Calculated properties

HSE run on Zr8NiPtGa2 in P422 finished: density of states within about 0.4 eV of the Fermi energy = 0.903 states/eV per atom